DFT results

With PBEsol, we obtain for NaAlHf2O6 (space group R3) (remark: doubtful) a conduction-band effective mass of 0.58 mₑ. With r2SCAN+D3(BJ)-ATM, we obtain for ordered Ca0.25Sr0.75S (space group P4/mmm) a volume per atom of 26.2 A^3/atom. Calculations on HfSnO4 (space group Cmmm) with HISS yield a theoretical minimum direct band gap of 5.114 eV. With PBEsol, we obtain for CaCdZn2Se4 (space group Pmm2) a volume per atom of 26.4 A^3/atom. With optB88-vdW, we obtain for AgNCO (space group Cmcm) (-1% biaxial strain in the (100) plane) a theoretical minimum direct band gap of 2.335 eV. With PBEsol, we obtain for MoRu2 (space group C2/c) a volume per atom of 14.0 A^3/atom. Calculations on ordered Sn0.25Si0.75 (space group P-4m2) (under 0.5 GPa) with PBEsol yield a min. optical phonon freq. at Γ (imag. as negative) of 86.48 1/cm. With PBEsol, we obtain for MgZrPdCu (space group F-43m) (remark: without LO-TO splitting) an ω_max(Γ) of 269 1/cm. With B3PW91, we obtain for KAuS (space group Pnma) a theoretical electronic band gap of 3.45 eV. With optB86b-vdW, we obtain for Zn9Al2Ga (space group P-1) a density of states N(E) averaged over approximately E_F ± 0.4 eV of 0.278 states/eV per atom. With HSE06, we obtain for gadolinium indate (GdInO3) (space group R-3c) an enthalpy of formation of -2.46 eV/atom. With PBEsol, we obtain for ordered Mg0.25Zn0.75Te (space group P-43m) ((110)-plane biaxial strain: +1.5%) a min. optical phonon freq. at Γ (imag. as negative) of 52.81 1/cm. With HSE06, we obtain for FrYSe2 (space group R-3m) ([11-20] axis strained uniaxially by +1.6%) a min. optical phonon freq. at Γ (imag. as negative) of 45.79 1/cm. Calculations on CsNa2SbSe2S2 (space group Fmm2) with DD-r2SCANH yield a theoretical electronic band gap of 3.93 eV. With PET-OMat-S (machine-learned potential), we obtain for HfSi7 (space group Fm-3m) a min. optical phonon freq. at Γ (imag. as negative) of -126.4 1/cm. Calculations on Rb2PdSSe (space group Imm2) with LDA (remark: without LO-TO splitting) yield an ω_max(Γ) of 325 1/cm.